Calculated properties

## hydroxylated monoclinic HfO2(-111) surface with terminal and bridging OH densities of 2.3 and 2.3 nm⁻², respectively, reaction (O)2HfCl2* + H2O → (O)2HfCl(OH)* + HCl (co-reactant's ligand exchange; following O-H* + HfCl4 → O-HfCl3* + HCl and then O-H* + O-HfCl3* → (O)2HfCl2* + HCl; the grafted Hf is bonded to two O of the surface), 1.31 nm² cell
RPBE//r²SCAN+rVV10 results
remark: r2SCAN+rVV10 missed its lab check on barriers; a higher saddle may lie on the way; the products lie above the transition state; the reference surface relaxed to a lower form; the saddle covers only part of the step
activation barrier relative to the adsorbed state: 1.04 eV
transition state energy with respect to the isolated reactants: 0.18 eV
overall energy barrier including desorption (largest rise from any state to a later one): 1.30 eV

## clean (0001) facet of Ru, reaction CH3S* → CH3* + S* at a full inhibitor layer of methanethiol (bound by MeSH → CH3S* + ½ H2; 6.3 per nm²), 1.57 nm² cell
r²SCAN+rVV10 results
remark: this method missed its lab check on layers' densities and losses
energy barrier to reaction: 0.57 eV

## bare α-Al2O3(0001), reaction SiMe3Cl → SiMe3* + Cl* (dissociative adsorption), 1.37 nm² cell
r²SCAN+rVV10 results
remark: this method missed its lab check on barriers
activation barrier relative to the adsorbed state: 1.28 eV
transition state energy with respect to the isolated reactants: 0.16 eV
backward reaction barrier: 1.95 eV

## Si(100)-(2×1), with one H on each dimer atom, reaction AcOH → OAc* + H* (by O-H scission, opening one of the surface's Si-Si bonds; AcOH = acetic acid), 1.18 nm² cell
r²SCAN+rVV10 results
remark: this method missed its lab check on barriers
activation energy from the adsorbed state: 1.45 eV
TS energy relative to separated reactants: 1.09 eV

## α-cristobalite SiO2(101) with 4.9 single silanols per nm², reaction O-HfCl3* + tBuOH → O-HfCl2(OtBu)* + HCl (co-reactant's ligand exchange; following O-H* + HfCl4 → O-HfCl3* + HCl; the grafted Hf is bonded to one O and one OH of the surface), 1.63 nm² cell
r²SCAN+rVV10 results
remark: this method missed its lab check on barriers
activation barrier relative to the adsorbed state: 0.80 eV
transition state energy with respect to the isolated reactants: -0.36 eV
reverse barrier from the adsorbed products: 0.05 eV
overall energy barrier including desorption (largest rise from any state to a later one): 1.22 eV

## amorphous carbon-doped silicon oxide (SiCOH) with a methyl/Si molar ratio of two thirds (represented by Si27C18O45H54), reaction Si-O + HBr → Si-Br + H-O of one molecule with one Si-O bond, at the bond with the lowest transition state found
rev-vdW-DF2 on r²SCAN+rVV10 geometries results
remark: barely checked against measurements; the glass is a bond-switching model; probably about 0.2 eV too low, to judge by coupled cluster on molecules
activation energy relative to the molecule's lowest-energy state next to the bond: 0.78 eV

## bare cubic TaN(100), distorted, etch step CCl4(g) → CCl3 (on 2 Ta) + Cl (on 1 Ta), where the CCl3 is held only through its Cl, with no bond from its C to the surface (CCl4 breaking its C-Cl bond), 1.54 nm² cell
r²SCAN+rVV10 results
remark: not checked against measurements; no saddle was found; the ideal slab's distortion is peculiar to this cell
activation barrier relative to the initial state: 0.00 eV

## dimer-reconstructed (100) face of Si0.5Ge0.5 with OH bound to each dimer's silicon atom and H to its germanium partner, alternating sides along the row, etch step (*Ge)(*GeH)(*Si)Si(OH) + HF(g) → (*Ge)(*GeH)SiF(OH) + *SiH (HF breaking the Si-Si back bond), at the Si that starts bonded to O at 1.66, Si at 2.36, Ge at 2.40 and Ge at 2.47 Å, whose 2.36 Å bond breaks, 1.22 nm² cell
HSE06-D3(BJ)//r²SCAN+rVV10 with a ωB97M-V cluster correction results
remark: r2SCAN+rVV10 missed its lab check on barriers; one random arrangement of the alloy
activation barrier relative to the adsorbed reactants: 1.95 eV
barrier height relative to the separated reactants: 1.27 eV
ΔE‡_rev: 2.34 eV

## AlN(0001), with NH2 on three in four of the top Al atoms and NH3 on the rest, etch step *Al + *NH2 + HCl(g) + H2O(g) → *Al-Cl + H2O(g) + NH3(g) (HCl turning NH2 into NH3, with H2O as the proton's relay), 1.00 nm² cell
HSE06-D3(BJ)//r²SCAN+rVV10 results
remark: not checked against measurements; the polar slab has an unscreened field
E_act relative to an intermediate state: 1.37 eV
TS energy relative to separated reactants: -0.38 eV
reverse barrier from the adsorbed products: 1.44 eV

## TiN(111), with a full layer of O in the places of the next N, and H on one O in three, carrying the product of Mo(CO)6 → Mo(CO)5* + CO, reaction Mo(CO)5* + H2 → Mo(CO)4(H2)* + CO, 0.93 nm² cell
rev-vdW-DF2//r²SCAN+rVV10 results
remark: not checked against measurements; the ligand could probably leave far faster unaided; the precursor's own reaction is doubtful; the saddle may be that of another motion
activation energy from the adsorbed state: 1.19 eV
TS energy relative to separated reactants: 1.08 eV

## otherwise H-covered Ge (001)-2×1 surface with +1.5% in-plane lattice strain, reaction Cl* + H* → HCl(g) (recombinative desorption) at neighbouring atoms of two dimers in one row (Ge-Cl and Ge-H), 2.64 nm² cell
rev-vdW-DF2//r²SCAN+rVV10 results
remark: r2SCAN+rVV10 missed its lab check on barriers; no saddle was found
ΔE‡: 1.92 eV

## hydrogenated amorphous silicon nitride (SiN:H) with 20% H (modelled as Si44N62H26), reaction Si-N + H2O → Si-OH + H-N of one molecule with one Si-N bond, at one 1.74 Å bond picked for a low transition state, with the attacked Si bonded to 4 N, and the leaving N to 1 H and 2 Si at angles of 115° and 124° to the bond
r²SCAN on r²SCAN+rVV10 geometries results
remark: barely checked against measurements; the glass is a bond-switching model; probably about 0.2 eV too low, to judge by coupled cluster on molecules; next to no barrier is left with zero-point energy; the attacked bond doesn't fully break
activation energy relative to the molecule's lowest-energy state next to the bond: 0.07 eV

## β-Si3N4(0001) surface terminated with 6.0 OH nm⁻² and 6.0 NH nm⁻², reaction O-H* + hexyne → O-(hexyne·H)* (hexyne = 3-hexyne), 1.50 nm² cell
rev-vdW-DF2//r²SCAN+rVV10 results
remark: r2SCAN+rVV10 missed its lab check on barriers; the slab has a lower form
activation energy from the adsorbed state: 1.69 eV
TS energy relative to separated reactants: 1.12 eV

## hydroxylated monoclinic ZrO2(-111) with a bridging OH coverage of 4.5 per nm², etch step *Zr + *OH + HF(g) + H2O(g) → *Zr-F + H2O(g) + H2O(g) (HF turning OH into H2O, with H2O as the proton's relay), 1.33 nm² cell
r²SCAN+rVV10 results
remark: not checked against measurements; no saddle was found; the barrier from the intact adsorbed state is unknown
activation barrier relative to the initial state: 0.00 eV
overall barrier including desorption (largest rise from any state to a later one): 1.88 eV

## Al(111) whose terrace holds 3.6 Cl atoms per nm², etch step *AlCl + *Cl → AlCl2(g) (the Al is an adatom, and takes Cl from the terrace), 1.10 nm² cell
rev-vdW-DF2//r²SCAN+rVV10 results
remark: not checked against measurements; another form of the site takes a further ligand with no barrier; other bonds change too; the saddle may be that of another motion
activation barrier relative to the initial state: 0.36 eV
reverse barrier from the adsorbed products: 0.45 eV

## amorphous MgSiO3, reaction Si-O + HF → Si-F + H-O of one molecule with one Si-O bond, at one 1.62 Å bond picked as typical, with the attacked Si bonded to 4 O, and the leaving O to 1 Si and 2 Mg at angles of 98° and 130° to the bond
r²SCAN on r²SCAN+rVV10 geometries results
remark: barely checked against measurements; a learned potential made the glass; other bonds change too; probably about 0.2 eV too low, to judge by coupled cluster on molecules; the search is unsure in glasses with a metal; the highest of 2 saddles; includes the molecule's move from another atom, where it may react more easily
activation energy relative to the molecule's lowest-energy state next to the bond: 2.55 eV

## otherwise hydrogen-covered 4H-SiC(0001), reaction H2(g) + Cl* → H* + HCl(g) (exchange with a surface group; the two bonds swap partners) at a surface Si atom, a neighbouring Si bears H, 0.98 nm² cell
rev-vdW-DF2//r²SCAN+rVV10 results
remark: not checked against measurements
activation barrier relative to the adsorbed state: 2.50 eV
transition state energy with respect to the isolated reactants: 2.46 eV
reverse barrier from the adsorbed products: 1.61 eV

## clean GaAs(001)-c(4×4)β, reaction Zn(CH3)2(g) → ZnCH3* + CH3* (dissociative adsorption) at the two atoms of one dimer (bare As and bare As), the dimer is the middle one of its block, 1.28 nm² cell
RPBE//r²SCAN+rVV10 results
remark: r2SCAN+rVV10 missed its lab check on barriers; other bonds change too
activation barrier relative to the adsorbed state: 1.13 eV
transition state energy with respect to the isolated reactants: 1.47 eV
backward reaction barrier: 1.55 eV
maximum uphill energy along the reaction pathway, from any state to any later one: 1.47 eV